Computed values

CoGe in P6/mmm
functional: DFT-r2SCAN
density of states at the Fermi level: 0.33 per eV per atom

Pd2InGa5 in Immm
functional: DFT-r2SCAN
density of states at the Fermi level: 0.33 per eV per atom

Co2NiPt8 in C2/m
functional: DFT-r2SCAN
density of states at the Fermi level: 0.90 per eV per atom

Rb3Na2AgF9 in C2/m
functional: DFT-r2SCAN
density of states at the Fermi level: 0.58 per eV per atom

Sc5AsTe5 in C2/m
functional: r²SCAN+rVV10
density of states at the Fermi level: 0.43 per eV per atom

SrMg9Cu3 in C2/m
functional: DFT-r2SCAN
density of states at the Fermi level: 0.45 per eV per atom

In2SbTe in P4/mmm
functional: r²SCAN+rVV10
density of states at the Fermi level: 0.30 per eV per atom

Ca5Zn2Al in I4/mcm
functional: DFT-r2SCAN
density of states at the Fermi level: 0.70 per eV per atom

Ca3Ir in Pnma
functional: DFT-r2SCAN
density of states at the Fermi level: 0.43 per eV per atom

Sr2SnGeSe5 in Cmc21
functional: r²SCAN+rVV10
density of states at the Fermi level: 0.17 per eV per atom

Fe2IrPt6 in Fmmm
functional: DFT-r2SCAN
density of states at the Fermi level: 0.67 per eV per atom

PdAu3Zn6 in P21/m
functional: DFT-r2SCAN
density of states at the Fermi level: 0.26 per eV per atom

NbNiB in C2/m
functional: DFT-r2SCAN
density of states at the Fermi level: 0.40 per eV per atom

MgPd2Al in P4/mmm
functional: DFT-r2SCAN
density of states at the Fermi level: 0.35 per eV per atom

SrPd12P6 in R-3m
functional: DFT-r2SCAN
density of states at the Fermi level: 0.58 per eV per atom

LaZnAl in Pnma
functional: DFT-r2SCAN
density of states at the Fermi level: 0.29 per eV per atom

La3ZnGe in P-1
functional: DFT-r2SCAN
density of states at the Fermi level: 0.77 per eV per atom

ZrPd15Sn4 in P4/mmm
functional: DFT-r2SCAN
density of states at the Fermi level: 0.20 per eV per atom

Zr2TiPd4As4 in Pm
functional: DFT-r2SCAN
density of states at the Fermi level: 0.14 per eV per atom

KHgSb in P63/mmc
functional: r²SCAN+rVV10
density of states at the Fermi level: 0.030 per eV per atom

ErAl3 in Pm-3m
functional: DFT-r2SCAN
density of states at the Fermi level: 0.27 per eV per atom

Mn5CuAl6 in Cmmm
functional: DFT-r2SCAN
density of states at the Fermi level: 0.38 per eV per atom

TlPdSe in C2/m
functional: r²SCAN+rVV10
density of states at the Fermi level: 0.12 per eV per atom

AgTe2O6 in P-31m
functional: DFT-r2SCAN
density of states at the Fermi level: 0.16 per eV per atom